Task: estimate the DFT (PBEsol) result for the band of the Si-O stretch of OH bonded to Si (mixed with the bend of OH bonded to Si; motion of the slab's own bonds; 5 modes per cell) at the reacting site before the step O-H* + SiH2I2 → O-SiH2I* + HI on α-cristobalite SiO2(101) surface with 4.9 single silanol groups per nm² (1.6 nm² surface cell).
Answer: mean length of the bonds involved in the stretch 1.641 Å